Crystal  Case  Theory  Remark  +1/0 CTL referenced to the 4H-SiC VBM [eV]
Si on C's site near the interface of SiO2 on 4H-SiC(1-100)  0.2 Å into the amorphous SiO2 from interface 2, at a site bonded to 1 O + 3 Si  TASK  one site in one model; its depth differs with its charge; the same calculation in HSE06 missed its lab check  0.37